Computed values

When a short-circuited metal-insulator-metal stack (metal: W(111), insulator: wurtzite Al0.86B0.14N(0001)) (8 cation planes thick, ordered alloy with zigzag chains of the rarer cation, bcc W strained to fit the film, abrupt single-domain model, at the interface that the polarization points toward) is calculated with r2SCAN+rVV10 (remark: not checked against measurements; the film reconstructed here), the area-normalised count of contacts from film nitrogen to electrode tungsten is 3.6 per nm², the smallest interatomic separation between film-side N and electrode-side W is 2.18 Å, the mean interfacial bond length between film N and electrode W is 2.30 Å, the area-normalised count of contacts from film boron to electrode tungsten is 1.8 per nm², the smallest interatomic separation between film-side B and electrode-side W is 2.55 Å and the mean interfacial bond length between film B and electrode W is 2.55 Å.
We ran r2SCAN+rVV10 on an MFM capacitor of wurtzite-structure Al0.67Sc0.33N (0001) on W(110) and under Al(111), with the electrodes shorted (8 cation planes thick, ordered alloy with zigzag chains of the rarer cation, bcc W and fcc Al strained to fit the film, abrupt single-domain model, polarized toward the top interface, at the interface that the polarization points away from) (remark: not checked against measurements) and found that its area-normalised count of contacts from film nitrogen to electrode tungsten is 18.1 per nm², its smallest interatomic separation between film-side N and electrode-side W is 2.05 Å, its mean interfacial bond length between film N and electrode W is 2.32 Å, its area-normalised count of contacts from film aluminum to electrode tungsten is 18.1 per nm², its smallest interatomic separation between film-side Al and electrode-side W is 2.68 Å and its mean interfacial bond length between film Al and electrode W is 3.05 Å.